[r2SCAN+SOC] FeCo₅Ga₆ (space group C2/m, #12): near-Fermi-level density of states (DOS, window half-width ≈ 0.4 eV) = 0.398 states/eV per atom